First-principles data

Compound & Symmetry & System & Method & Remark & Result \\
\hline
β-Ga2O3 & C2/m & Re on Ga's site, on the Ga site with 6 O neighbours at a mean 2.00 Å, net spin 2 μB at charge +2 and 3 μB at charge +1 & r²SCAN & such barriers missed their lab check, and real ones can be far lower & Marcus barrier for electron capture in charge state +2 0.27 eV \\
rutile (TiO$_2$) & - & point defect Au$_\text{Ti}$, net spin 1 μB at charge -2 and 0 μB at charge -3, in a metastable form at charge -2 & HSE06 & depends on the cell's size; the host also self-traps holes; a lower state was found; such barriers missed their lab check, and real ones can be far lower & ΔE$_b$ for h⁺ capture (Marcus), initial charge state -3 1.11 eV \\
GaN & - & P$_\text{N}$–V$_\text{N}$, net spin 0 μB at charge +1 and 1 μB at charge 0, in a metastable form at charge +1 & HISS & such barriers missed their lab check, and real ones can be far lower & Marcus barrier for electron capture in charge state +1 0.00 eV; hole capture barrier E$_b$ (classical, CCD, initial charge state q = 0) 1.98 eV; ΔE$_b$ for h⁺ capture (Marcus), initial charge state 0 1.60 eV \\
4H-SiC & - & P$_\text{C}$–V$_\text{C}$, on the quasi-cubic site of C and the quasi-cubic site of C, net spin 0 μB at charge +3 and 1 μB at charge +2 & HISS & the pair isn't bound at some charges; such barriers missed their lab check, and real ones can be far lower & Marcus barrier for electron capture in charge state +3 1.30 eV; hole capture barrier E$_b$ (classical, CCD, initial charge state q = +2) 0.14 eV; ΔE$_b$ for h⁺ capture (Marcus), initial charge state +2 0.15 eV \\